Formula & Space group & System & Method & Result \\
\hline
AuAlI$_4$ & No. 82 & - & PBEsol & E$_f$ -0.6 eV/atom \\
B$_2$NP & No. 115 & - & GFN1-xTB (tight binding) & theoretical direct band gap 3.322 eV \\
Ba2LuO3F & P4/nmm & - & r2SCAN & lowest zone-centre optic mode frequency (negative when imaginary) 38.71 cm^-1; average high-frequency dielectric constant 3.522; directionally averaged long-wavelength refractive index 1.877; birefringence (n$_e$ − n$_o$) -0.028 \\
Ba$_2$SrCaTe$_4$ & No. 65 & - & SevenNet-0 (machine-learned potential) & cell volume per atom 40 Å³/atom \\
Ba$_2$ZnPb & No. 225 & - & SevenNet-0 (machine-learned potential) & bulk modulus B 20 GPa \\
Ga$_5$N$_2$As$_3$ & No. 119 & - & HSE06 & cell volume per atom 17 Å³/atom \\
CsKRbIrH$_6$ & No. 216 & - & BEEF-vdW & modulus of rigidity (Hill average) 10.87 GPa; Hill-averaged Young's modulus 28.15 GPa; highest Γ-point phonon frequency of the simulation cell 1952 cm^-1; Voigt-Reuss-Hill Poisson ratio ν$_{VRH}$ 0.294; polycrystalline P-wave velocity 2.943 km/s; polycrystalline shear wave velocity 1.589 km/s \\
Li$_2$HfCl$_6$ (lithium hexachlorohafnate) & No. 148 & -1% uniaxial strain parallel to [11$\bar{2}$0] & PET-OMat-S+D3(BJ) (machine-learned potential) & cell volume per atom 22 Å³/atom \\